Computed values

the gas-phase reaction WF4 → WF3 + F was studied in a collision-limit estimate on ωB97M(2)//PBE0-D3(BJ) (remark: not checked against measurements), where its upper limit of log10 k∞ (k∞ in s⁻¹) at 200 °C equals -40.7, its upper limit of log10 k∞ (k∞ in s⁻¹) at 300 °C equals -30.5 and its upper limit of log10 k∞ (k∞ in s⁻¹) at 400 °C equals -23.4.
O-site F in amorphous In-Ga mixed oxide ([In]:[Ga] = 2:1) (at an O site originally bonded to Ga at 1.83 Å, In at 2.03 Å, In at 2.11 Å) was studied in DFT (r2SCAN) (remark: a learned potential made the glass; not checked against measurements; one site in one model; in a larger cell the conduction band may take its electrons; the ion has left its site, so it's more like an interstitial near a neutral vacancy), where its (-/+) defect level below the bottom of the conduction band equals -1.16 eV.
An In atom (bonded to 6 O at 2.12 to 2.26 Å) in a-InGaZnO (In:Ga:Zn = 3:1:2) (defect-free, quenched sample 2) was studied in HSE06 on r2SCAN geometries (remark: such values missed their lab check, which had only other elements; a learned potential made the glass), where its ¹¹⁵In C_Q equals 122 MHz.
Within RPBE//rev-vdW-DF2, the surface dissociation step AlH(CH₃)₂* + * → Al(CH₃)₂* + H* on Al/Ir-terminated IrAl(110) (remark: a bond is so stretched that an adsorbate may be little more than its pieces; it probably has a faster way to split) is found to have an activation energy from the adsorbed reactant of 0.31 eV.
the Cl-elimination step cyclo[C(CH₂CH₃)(SiCl₃)CHCHCHCH]* → cyclo[C(CH₂CH₃)(SiCl₂)CHCHCHCH]* + Cl* on a NiSi(111) slab with Ni/Si termination was studied in RPBE//rev-vdW-DF2 (remark: not checked against measurements), where its reaction energy for separately adsorbed reactants and products equals -1.24 eV.
Within TASK, O-vacancy defect near the interface of an amorphous Al₂O₃ film on amorphous SiO₂ (5.9 Å into the amorphous SiO2 from interface 2, at a site bonded to 2 Si) (remark: one site in one model; not converged with the cell's size; the same calculation in HSE06 missed its lab check) is found to have an E(+2/0) − E_V, with E_V of amorphous Al₂O₃ of 1.15 eV.
Within HISS, interstitial H in amorphous InGaZnO₄ (cooling rate of 3 × 10¹² K/s) (168-atom sample no. 8) (remark: a learned potential made the glass; the activation energy is too high, to judge by measurements) is found to have a minimax barrier for long-range diffusion starting at the lowest-energy site, charge state +1 of 1.21 eV.
Within r2SCAN molecular dynamics, the recoil ejection of Cu from the surface of clean Cu(111) surface (kick along the outward normal to the Cu atom, which has 9 Cu-Cu bonds to the surface and is outermost, 0.66 nm² cell at 0 K, one trajectory after a recoil of 5.187 eV) (remark: may be off, as the trajectory didn't conserve energy well) is found to have an increase in potential energy at t = 132.1 fs of 4.44 eV and an increase in potential energy at t = 167.97 fs of 4.63 eV.
Within rev-vdW-DF2, a substitutional F impurity at a lattice site 0.7 Å beneath the (111) surface of Mo (F relaxes off the site) is found to have a vertical offset of F above the highest atoms of the clean substrate of 0.66 angstrom, an off-center displacement of F of 1.39 angstrom, a nearest-neighbor F–Mo distance of 2.33 angstrom, an AIM atomic charge q_F of -0.79 e and a maximum displacement of the host atoms of 0.37 angstrom.
The point defect Ir_Ga in GaN (net spin 2 μB at charge 0 and 3 μB at charge -1) was studied in DD-r2SCAN, where its generalized coordinate change ΔQ, charge states 0/-1 equals 2.64 amu^½ Å and its maximum atomic displacement between charge states 0 and -1 equals 0.22 angstrom.
Within DFT (r2SCAN), a Si DB backed by three Si atoms near the Si(001)/HfSiO₄ interface (0.5 Å into the Si from interface 2, the lower (001) face of Si against HfSiO4, total charge +1, reaction: Si-H + H in a bond of the channel → bare Si + H2) (remark: one path at one site in one model; the H2 is bound to the site; only H's modes are counted; the same calculation in HSE06 missed its lab check) is found to have a ZPE correction to E_a,fwd with ordinary hydrogen (protium) of -0.071 eV, a ΔE_ZPE‡ (forward, D) of -0.050 eV, a zero-point energy correction to the reverse barrier for hydrogen of -0.039 eV, a zero-point correction to the reverse barrier with deuterium of -0.028 eV, a ZPE(final state) − ZPE(initial state), H isotope of -0.032 eV and a reaction ZPE change, products minus reactants, with D of -0.022 eV.
Within RPBE, the Σ85 (760)[001] symmetric tilt grain boundary in fcc Ir (remark: the same calculation in r2SCAN missed its lab check; a lower structure may exist; may depend on the cell's size) is found to have a grain boundary energy of 1.322 J/m^2.
the gas-phase reaction SnI4 + HF → SnFI3 + HI was studied in ωB97M-V//PBE0-D3(BJ) (remark: not checked against measurements; the barrier from the reactants' complex may be much higher), where its Δ‡H (one step, 298 K, from separated reactants) equals 87.5 kJ/mol, its apparent Gibbs free energy barrier of the single step at 298 K and 1 bar, relative to infinitely separated reactants equals 125 kJ/mol, its apparent Gibbs free energy barrier of the single step at 500 K and 1 bar, relative to infinitely separated reactants equals 151 kJ/mol and its apparent Gibbs free energy barrier of the single step at 700 K and 1 bar, relative to infinitely separated reactants equals 178 kJ/mol.
Within ωB97X-D3(BJ), gaseous GaH3(NMe3)⁺ (doublet, cation of: trihydrido(trimethylamine)gallium) is found to have a minimum center–ligand bond length r(Ga–H) of 1.534 angstrom, a longest Ga–H distance from the central atom to a ligand of 1.663 angstrom, a R_Ga–N of 1.999 angstrom, a narrowest H–Ga–H angle of 58 °, a widest angle at gallium between two Ga–H bonds of 130 ° and a smallest hydrogen–gallium–nitrogen angle of 106 °.
Randomly placed Pt vacancies in PtSi in Pnma (3.0 per 100 lattice sites, or 6% of the Pt sites) was studied in DFT-PBEsol (remark: the perfect host distorts too), where its typical nearest-neighbor distance d(Pt–Pt) equals 2.85 angstrom, its typical nearest-neighbor distance from Pt to Si equals 2.41 angstrom and its typical nearest-neighbor distance d(Si–Si) equals 2.82 angstrom.
The initial uptake of PH3 with no inhibitor on bare Si(100), with buckled dimers (p(2×2)) versus amorphous SiO2 with 4.1 OH per nm² (precursor at 10 Pa) was studied in transition-state theory on HSE06-D3(BJ)//r2SCAN+rVV10 (no better than guessing on published processes) (remark: r2SCAN+rVV10 missed its lab check on sticking probabilities; first steps on ideal surfaces, not a film's selectivity; one patch of a glass that a learned potential made; the limits are for a further step that takes 1 s or no time; the slab has a lower form; this approach missed its lab check on selectivity; uptake on bare Si may be too low), where its lower bound on log10 of the uptake rate on bare silicon relative to SiO₂ at 400 °C equals 16.8, its lower bound on log10 of the uptake rate on bare silicon relative to SiO₂ at 500 °C equals 13.4, its lower bound on log10 of the uptake rate on bare silicon relative to SiO₂ at 600 °C equals 10.3, its upper bound of log₁₀ of the uptake rate on bare silicon relative to SiO₂ at 400 °C equals 20.9, its upper bound of log₁₀ of the uptake rate on bare silicon relative to SiO₂ at 500 °C equals 19.8 and its upper bound of log₁₀ of the uptake rate on bare silicon relative to SiO₂ at 600 °C equals 17.9.
Within hybrid DFT (HSE06), the point defect Ta_Hf in polar orthorhombic HfO₂ in No. 29 (remark: this method missed its lab check on levels) is found to have a zero-phonon line for hole capture in charge state 0 of 4.68 eV, a reorganization energy for hole capture by the q = 0 defect of 0.91 eV, an average phonon energy for hole capture in charge state 0 of 78 meV, a HR factor S, lower limit (h⁺ capture, charge state 0) of 11.7, a classical barrier height E_b for nonradiative h⁺ capture at q = 0 of 3.91 eV and a peak emission energy E_em for hole capture at charge 0 (if radiative) of 3.77 eV.
the aqueous oxidation of the Ge-Si bond of Ge(GeH3)(SiH3)(OH)-SiH3 (a cluster model of SiGe) by peracetic acid (3 further explicit waters, etchant at 1 mol/L, multistep oxidation) was studied in r2SCAN-D4/SMD//B3LYP-D4 (remark: this method missed its lab check; the change with temperature is unreliable; ωB97M-V's barriers for Ge and SiGe are far above those from measured etch rates), where its log10 k (Eyring, per bond, k in s⁻¹, 80 °C, 1 M etchant) equals 0.6.
Within r2SCAN+rVV10, one H2 molecule in amorphous SiO₂ (OH/Si = 1/6, modeled as Si₃₆O₇₅H₆) (at one cell's lowest site, centred 2.94 Å from the nearest atom of the undisturbed glass, closest contact H to O 2.71 Å) (remark: not checked against measurements; the glass is a bond-switching model) is found to have an E(host + dissolved gas) − E(host) − E(free gas) of -0.12 eV and a zero-point energy (ZPE) contribution to the energy of solution of 0.05 eV.
Within HSE06 on r2SCAN+rVV10 geometries, tetragonal (P42/nmc) ZrO2 with Sc on 6.25% of the cation sites and compensating vacancies on 1.56% of the O sites (clamped to the polar phase's (001) plane at -2% biaxial strain, in its own lowest orientation, one quasi-random Zr30Sc2O63 cell) (remark: not checked against measurements) is found to have a calculated E_g (counting any defect levels) of 5.57 eV.
a 5-atom Zn cluster on W(110) (lowest heaped or upright form) was studied in r2SCAN+rVV10, where its smallest Zn-Zn separation within the cluster equals 2.45 angstrom, its shortest distance to a surface W atom equals 2.57 angstrom, its Bader charge transfer from the cluster to the support (positive when the cluster loses electrons) equals -0.34 e, its m_s of the cluster (Hirshfeld, net) equals 0.0 μB and its cluster/support interaction energy with the isolated cluster kept at its adsorbed geometry (positive for attraction) equals 8.76 eV.
Within LAK on r2SCAN geometries, an O atom (bonded to 4 In; 2.95 Å from the defect) at interstitial H (charge -1; as H on metal; nearest metals In at 1.8 Å, In at 2.1 Å, In at 3.1 Å, In at 3.5 Å and In at 3.7 Å) in amorphous In-Ga-O with In:Ga = 3:1 (remark: such values missed their lab check; a learned potential made the glass; usually not the lowest form at this charge; the sign means little, as η is near 1) is found to have a C_Q(¹⁷O) of 2.44 MHz.
Within LC-ωPBE-D3(BJ)/SMD//B3LYP-D4, the aqueous cleavage of the Si-N bond of Si(NH2)-NH at a corner of the cage Si4(NH)6, whose other corners bear H (a cluster model of silicon nitride) by HF (3 further explicit waters, etchant at 1 mol/L, an alternative to the lowest path found, associative path) (remark: this method missed its lab check; ωB97M-V's Si-N barriers are far below those from measured etch rates) is found to have an overall free-energy barrier ΔG‡ (25 °C, largest climb from the reactants or any earlier minimum) of 7.2 kJ/mol.
The ligand transfer F* + SiCl4 → Cl* + SiFCl3, which hands Cl to a top Al atom (originally bonded to 3 O and 3 F; already with 1 Cl in place of as many F) on α-Al₂O₃(0001) slab with a fluorinated surface holding 15.3 F per nm² (1.37 nm² cell) was studied in HSE06-D3(BJ)//r2SCAN+rVV10 (remark: not checked against measurements; a surface atom is also pulled from its site; the product has a lower form), where its reaction energy at infinite separation of both reactants and products equals 1.95 eV and its desorption energy (E_des) of the gas-phase product equals 0.49 eV.